DFT results

HSE06-D3(BJ)//r2SCAN+rVV10 gives a neutral P atom on As's site in clean GaAs(001)-c(4×4)β, strained by +3.0% in its plane (1.35 nm² cell) (remark: r2SCAN+rVV10 missed its lab check) a segregation energy from the eighth atomic layer to the top atomic layer (negative if favourable) of 0.33 eV, a segregation energy from the eighth atomic layer to the second atomic layer (a fourfold site next to two anions) (negative if favourable) of 0.09 eV, a segregation energy from the eighth atomic layer to the second atomic layer (a threefold site next to one anion) (negative if favourable) of 0.20 eV, a segregation energy from the eighth atomic layer to the fourth atomic layer (negative if favourable) of -0.11 eV and a segregation energy from the eighth atomic layer to the sixth atomic layer (negative if favourable) of 0.02 eV.